Compound; Space group; Case; Method; Result
Pt₃Er; #221; -; HSE06; "spin polarization near the Fermi level -6.56 %; highest spin moment of any atom 2.962 μB"
FeCeSi; #129; +2.25% biaxial strain in (001), no Poisson relaxation; PBEsol; "spin polarization near the Fermi level 40.57 %; highest spin moment of any atom 0.253 μB; strain energy per atom 14.59 meV/atom; mean in-plane normal stress in the tension-positive convention 5.784 GPa"
Eu2Zn2SiGe; P-6m2; -; r²SCAN; "spin polarization near the Fermi level 96.87 %; highest spin moment of any atom 6.479 μB"
Ru3RhCo6; P3m1; +3% uniaxial strain along [1-100]; r²SCAN; "spin polarization near the Fermi level -18.27 %; highest spin moment of any atom 2.037 μB"